formula & space group & functional & remark & energy relative to the Cmce structure [meV/atom] \\
\hline
CuO & P4/nmm & TPSS & doubtful: it includes the strain energy of another functional's geometry & 40.58 \\
CSe$_{2}$ & P$\bar{3}$m1 & hybrid DFT (HSE06) & doubtful: it includes the strain energy of another functional's geometry & 885.2 \\
FeSi2 & I4/mmm & optB88-vdW & doubtful: it includes the strain energy of another functional's geometry & 317.3 \\